Simulation summary

A Zn atom (neighbours O at 1.90, 1.96, 2.02, 2.10 and 2.13 Å; nearest metal Ga at 2.73 Å; 3.67 Å from the defect) at interstitial H (charge 0; as H on metal; nearest metals Zn at 1.6 Å, In at 2.2 Å, Ga at 2.5 Å, Ga at 3.1 Å and Ga at 3.2 Å) in amorphous In-Ga-Zn oxide (In:Ga:Zn = 1:3:2) was studied in r2SCAN meta-GGA (remark: a learned potential made the glass; the structure isn't a minimum in HSE06; this form is never the stable one in HSE06), where its local s spin magnetization inside the PAW sphere equals -0.007 electrons, its p-projected spin density integrated over the atomic PAW sphere equals 0.000 electrons and its d component of the site-projected spin magnetisation (PAW sphere) equals 0.071 electrons.